Within r²SCAN, MnZn<sub>2</sub>PI<sub>3</sub> [Pmm2] is found to have a heat of formation of -0.56 eV per atom.
CaBe<sub>2</sub>B<sub>2</sub>O<sub>6</sub> [P-1] was studied in r²SCAN, where its heat of formation equals -2.91 eV per atom.
Within r²SCAN, RbTi3PbBi4 [P6/mmm] is found to have a heat of formation of -0.33 eV per atom.
Nd2Te3 [Pnma] was studied in HSEsol, where its heat of formation equals -1.75 eV per atom. In experiments on Nd2Te3 (phase not stated), the formation enthalpy is -190 kcal/mol (298 K).
I-copper tungsten sulfide [I-42m] was studied in HSEsol, where its heat of formation equals -0.40 eV per atom.
Within r²SCAN, InCo<sub>2</sub>Gd [Pmma] is found to have a heat of formation of -0.27 eV per atom.
CoCsO<sub>2</sub> [Pna2<sub>1</sub>] was studied in r2SCAN+U, where its heat of formation equals -1.38 eV per atom.
Pt<sub>2</sub>NdLi<sub>4</sub> [P4<sub>2</sub>/mnm] was studied in PBEsol, where its heat of formation equals -0.52 eV per atom.
Within r²SCAN, low cordierite Al<sub>4</sub>Mg<sub>2</sub>Si<sub>5</sub>O<sub>18</sub> is found to have a heat of formation of -3.14 eV per atom. In experiments on Al4Mg2Si5O18 (Cccm), the formation enthalpy is -9158.7 kJ/mol (cordierite, 298 K, assessed for consistency with phase equilibria).
Within r2SCAN+rVV10, InScRb<sub>2</sub>Cl<sub>6</sub> [Fm-3m] is found to have a heat of formation of -2.12 eV per atom.
Within r2SCAN+rVV10, Cu<sub>2</sub>Na<sub>2</sub>CsCl<sub>7</sub> [P2/c] is found to have a heat of formation of -1.47 eV per atom.
W<sub>5</sub>Si<sub>3</sub> (pentatungsten trisilicide) [I4/mcm] was studied in PBE, where its heat of formation equals -0.17 eV per atom. In the lab, W5Si3 (I4/mcm) shows a formation enthalpy of -170 kJ/mol.
YAgSe<sub>2</sub> [P-3m1] was studied in PBEsol, where its heat of formation equals -1.20 eV per atom.
Co<sub>3</sub>ScB [Pm-3m] was studied in PBE, where its heat of formation equals -0.39 eV per atom.
Within r²SCAN, CoMnC<sub>3</sub>N<sub>3</sub> [P-1] is found to have a heat of formation of 0.14 eV per atom.
Within r²SCAN, F₆HgPt [R3̄m, #166] is found to have a heat of formation of -1.53 eV per atom.
ordered Cs<sub>2</sub>W<sub>0.25</sub>Mo<sub>0.75</sub>O<sub>4</sub> [Pm] was studied in HSE06, where its heat of formation equals -2.14 eV per atom.
CoRhGe [Pnma] (no spin) was studied in r²SCAN, where its heat of formation equals -0.15 eV per atom.
Within r2SCAN+U, Cr<sub>3</sub>CsTeO<sub>8</sub> [C2/m] is found to have a heat of formation of -1.98 eV per atom.
SnCs<sub>2</sub>S<sub>3</sub> [C2/m] was studied in r²SCAN, where its heat of formation equals -1.15 eV per atom.
Within r2SCAN+rVV10, YH<sub>2</sub>Cl [R-3m] is found to have a heat of formation of -1.45 eV per atom.
Within r²SCAN, Sc<sub>4</sub>Ce<sub>3</sub>O<sub>12</sub> [R3] is found to have a heat of formation of -3.69 eV per atom.
Within r²SCAN, LiCu2O3 [Immm] is found to have a heat of formation of -1.08 eV per atom.
Within r²SCAN, W<sub>5</sub>Ta<sub>4</sub>Na<sub>2</sub>H<sub>11</sub> [I-4m2] is found to have a heat of formation of -0.16 eV per atom.
Within r2SCAN+rVV10, K2W3Mo3Te6 [Pm] is found to have a heat of formation of -0.47 eV per atom.
Within optB86b-vdW, IrTeBr [Pmmn] is found to have a heat of formation of -0.20 eV per atom.
monoclinic Li2ZrO3 [C2/c] was studied in r2SCAN0, where its heat of formation equals -3.01 eV per atom. When it is measured, the formation enthalpy is -1760.2 kJ/mol (298.15 K).
Within r²SCAN, ThGeO4 [I41/amd] is found to have a heat of formation of -3.01 eV per atom.
Within r2SCAN+rVV10, BeCuTl<sub>2</sub>Cl<sub>6</sub> [P-1] is found to have a heat of formation of -1.26 eV per atom.
Ni2RhPtSi2 [P-62m] was studied in r²SCAN, where its heat of formation equals -0.64 eV per atom.
Nb<sub>4</sub>B<sub>3</sub>C<sub>2</sub> [Cmcm] was studied in PBE, where its heat of formation equals -0.70 eV per atom.
GaRh<sub>2</sub>UGe [P4/nmm] was studied in r²SCAN, where its heat of formation equals -0.71 eV per atom.